| crystal | symmetry | system | functional | remark | result |
|---|---|---|---|---|---|
| ScPt2In2 | P-3m1 | - | r²SCAN | - | cell volume per atom 20.0 Å3/atom |
| Co<sub>3</sub>Ni<sub>7</sub> | C2/m | (11-2) surface plane | r²SCAN | on (11−2), next to Co | r²SCAN barrier height ΔE‡ for dissociating adsorbed H<sub>2</sub> 0.09 eV; r2SCAN saddle-point energy for H<sub>2</sub> dissociation -0.21 eV |
| Dy2Ni2Tl | Cmmm | - | r²SCAN | 4f levels left out | theoretical E<sub>g</sub> 0.00 eV |
| Ba<sub>2</sub>AuScO<sub>4</sub> | P4/mmm | - | HSE06 with spin-orbit coupling where it matters, over all directions | - | m<sub>e</sub>* 0.98 m_e |
| LaFe2Al10 | Cmcm | - | r²SCAN | - | crystal density 4.17 g/cm3; energy relative to the most stable decomposition products 8 meV atom⁻¹; E<sub>coh</sub> per atom 4.07 eV/atom; electronic DOS g(E<sub>F</sub>) 0.43 per eV per atom |
| Ta<sub>3</sub>Al | Cmcm | (001) surface plane | r²SCAN | on (001), next to Ta | r2SCAN saddle-point energy for H<sub>2</sub>O dissociation -0.49 eV |
| La<sub>4</sub>Sb<sub>3</sub> | I-43d | - | r2SCANh | - | magnetic moment 0.00 μB per atom |
| Cu<sub>2</sub>InAlTe<sub>4</sub> | I-4 | neutral copper-site vacancy (V<sub>Cu</sub>), Cu-rich growth conditions | r2SCAN+rVV10 | - | energy of formation 0.18 eV |
| Cu<sub>16</sub>OsMo<sub>7</sub>O<sub>32</sub> | P1 | - | r²SCAN | - | theoretical E<sub>g</sub> 0.34 eV |
| LaLuO3 | Pnma | - | the study of doping limits (r2SCAN, against HSE06's band edges) | - | E<sub>CBM</sub> − E<sub>pin</sub> for n-type doping 1.07 eV; E<sub>F</sub> − E<sub>V</sub> at the p-type doping limit 0.67 eV |
| Gd<sub>2</sub>Mo<sub>4</sub>O<sub>15</sub> | P-1 | - | r2SCAN+U | the magnetic order is undecided | largest site-resolved magnetic moment 6.88 μ_B; magnetic polarization J 0.00 T; FM stabilisation energy against the most favourable competing order 0.0 meV per magnetic atom |
| YAlSe<sub>3</sub> | Pm | - | the study of doping limits (r2SCAN+rVV10, against HSE06's band edges) | - | E<sub>CBM</sub> − E<sub>pin</sub> for n-type doping -0.238 eV; E<sub>F</sub> − E<sub>V</sub> at the p-type doping limit 0.41 eV |
| InNbS<sub>2</sub> | P-6m2 | - | r2SCAN+rVV10 | with most of the surface rearranged | particle elongation (Gibbs–Wulff construction) 1; flatness of the equilibrium crystal habit 2.345; fraction of the Wulff shape covered by the predominant {hkl} family 47 %; surface energy weighted by Wulff facet area fractions 0.78 J/m²; energy of formation for a particle 5 nanometres in size -0.920 eV/atom; sphericity of the Wulff shape 0.84 |
| Ba<sub>8</sub>Ca<sub>8</sub>La<sub>8</sub>Bi<sub>7</sub>SbO<sub>48</sub> | C2/m | - | r2SCANh | - | cell volume per atom 15.2 Å3/atom |
| olivine-type Mg<sub>2</sub>SiSe<sub>4</sub> | - | - | r²SCAN | - | theoretical E<sub>g</sub> 2.63 eV |
| Bi2CuFeO6 | R3 | - | HSE06 | - | theoretical E<sub>g</sub> 1.41 eV |